PBEsol gives Au$_{2}$HfS$_{2}$Se (C2/m, no. 12) a volume per atom of 24.5 Å^3/atom.
r2SCAN predicts that ZrMn6GaSn5 (P-6m2) has a transverse elastic wave velocity in the polycrystal of 2.708 km s⁻¹ and a θ$_{D}$^el of 336.8 K.
r2SCAN+rVV10 gives Nb3PtS6Se2 (P3m1) a volume per atom of 20.4 Å^3/atom.
PBEsol predicts that the Ni-Cu-In compound Ni$_{2}$CuIn (P4/mmm, no. 123) (remark: without LO-TO splitting) has a highest Γ-point phonon frequency of 250 cm^-1.
N12 gives C6H5N3OS (P21) (at 6 GPa) a calculated band gap of 2.35 eV.
HSE06 predicts that BaMnSb2 (P4/nmm) has a net spin moment of 0.00 μ_B/atom.
rev-vdW-DF2 predicts that MgGeO3 (P21/m) has a m$_{h}$* (harmonic average over directions) of 3.683 m_0.
PBEsol predicts that the copper aluminum bromide CuAlBr$_{4}$ (I-4, no. 82) has a static dielectric constant ε$_{0}$ of 5.0.
r2SCAN gives Fe$_{4}$SSb$_{4}$Se$_{3}$ (P1, no. 1) (at a pressure of 5 GPa) (remark: doubtful) an electron band mass of 1.88 m_0.
r2SCAN gives the Mo-Cu-Ru-Ni compound MoCu$_{3}$RuNi$_{3}$ (Pmm2, no. 25) a mean density of states in a window of roughly ±0.4 eV centred on E$_{F}$ of 1.060 states/eV per atom.
HSE06 gives the magnesium cadmium mercury selenide MgCdHg$_{2}$Se$_{4}$ (I-42m, no. 121) (biaxially strained by +1% in the (110) plane) a lattice constant a of 6.129 Å, a c-axis length of 12.30 Å, a mass per unit volume of 6.139 g cm⁻³, an average nearest-neighbor distance ⟨d$_{NN}$⟩ of 2.622 Å, a shortest Hg nearest-neighbour distance of 2.682 Å and a longest Hg–X distance (X = first-shell neighbor) of 2.686 Å.
LDA predicts that the Mn-Pt-Cu-Al compound MnPtCuAl (F-43m, no. 216) (↑↑↓↓) has a net spin moment of 0.00 μ_B/atom.
mBJ gives C$_{2}$KO$_{6}$Tl (R-3, no. 148) (remark: doubtful) a m$_{h}$* (harmonic average over directions) of 3.917 m_0.
PET-OMat-S (machine-learned potential) predicts that CdHgS2 (Pna21) (-1.5% biaxial strain in the (001) plane) has a volume per atom of 26.1 Å^3/atom.
r2SCAN predicts that the calcium tin sulfide CaSnS$_{3}$ (Cmcm, no. 63) (lattice fixed to that of SrSnS$_{3}$) has a Hill shear modulus of 26.87 GPa, an isotropic Young's modulus in the Voigt–Reuss–Hill (VRH) scheme of 67.30 GPa, a Poisson's ratio ν$_{H}$ in the Hill approximation of 0.253, a speed of sound (longitudinal, polycrystalline) of 4.707 km s⁻¹ and a transverse elastic wave velocity in the polycrystal of 2.708 km s⁻¹.
PBEsol predicts that the yttrium gallium selenide Y$_{3}$GaSe$_{2}$ (Immm, no. 71) has a heat of formation of -1.50 eV per atom.